First-principles data

Crystal; Symmetry; expt.; Functional; Crystal density [g/cc]; Energy relative to the most stable decomposition products [meV per atom]; Cohesive energy per atom [eV/atom]
Bi₄GeTe₇; #164; density 7.638 g/cm³ (trigonal, calculated from X-ray cell); r²SCAN+rVV10; 7.44; 11; 2.87